DFT results

Compound & Case & Theory & Remark & Thermodynamic energy threshold E_thr at 0 K [eV] \\
\hline
gas-phase ion-pair formation e⁻ + RhH(chd) → RhH⁻ + chd⁺ + e⁻ & chd: 1,3-cyclohexadiene & ωB97M-V//ωB97X-D3(BJ) & not checked against measurements; the double hybrid and the other functionals disagree & 9.10 \\
gas-phase dissociative electron attachment e⁻ + BCl2(Me-amd) → BCl2 + Me-amd⁻ & Me-amd: N,N'-dimethylacetamidinato & ωB97M-V//ωB97X-D3(BJ) & not checked against measurements & 3.73 \\
dissociative (e,2e) reaction of gas-phase MoCl2(OH) leading to neutral MoCl(OH) and the Cl⁺ ion & - & PBE0-D3(BJ)//ωB97X-D3(BJ) & not checked against measurements & 17.13 \\
the gas-phase dissociative ionization e⁻ + ZnCl2(SMe2) → ZnCl(SMe2) + Cl⁺ + 2 e⁻ & - & ωB97M-V//ωB97X-D3(BJ) & not checked against measurements & 17.59 \\
gas-phase dissociative ionization e⁻ + NMe2Pr → (CH3)2NCH2CH2⁺ (rearranged) + CH3 + 2 e⁻ & parent molecule: N,N-dimethylpropylamine & ωB97M-V//ωB97X-D3(BJ) & - & 8.44 \\
gas-phase dissociative ionization e⁻ + AlHEt → AlEt⁺ + H + 2 e⁻ & - & B2GP-PLYP-D3(BJ)//ωB97X-D3(BJ) & not checked against measurements & 9.36 \\
gas-phase dissociative electron attachment e⁻ + TiEtCl → TiEt + Cl⁻ & - & B2GP-PLYP-D3(BJ)//ωB97X-D3(BJ) & not checked against measurements & 1.55 \\
gas-phase electron-impact dissociative ionization FeH(CO)2 + e⁻ → CO⁺ + FeH(CO) + 2e⁻ & - & ωB97M-V//ωB97X-D3(BJ) & not checked against measurements; a ground state's spin is unsure & 14.88 \\